1. cubic Sc<sub>2</sub>O<sub>3</sub> (Ia-3), cobalt hopping between interstitial positions, path: the lowest for long-range travel, charge +1: PBEsol (remark: the supercell may bias an open shell's anisotropy; not checked against measurements) lowest slope of migration energy vs. tensile biaxial strain in the (001) plane among hop orientations -75 meV/%, highest slope of migration energy vs. tensile biaxial strain in the (001) plane among hop orientations -9 meV/%, minimum strain derivative of the migration barrier over orientations, uniaxial stress along [110] (tensile strain positive) -61 meV/%, upper limit over orientations of the slope of hopping barrier versus tensile strain, uniaxial loading along [110] 52 meV/%